Simulation summary

Compound  Space group  Method  Result
Ti₃AlN  Pm3̄m, #221  GGA-PBE  density 4.36 g/cm³; energy above competing phases 38 meV/atom; cohesive energy 5.86 eV/atom; states at Fermi level 0.81 per eV per atom
RbAuCl₂  I4̄2m, #121  r²SCAN+rVV10  density 5.08 g/cm³; energy above competing phases 36 meV/atom; cohesive energy 3.14 eV/atom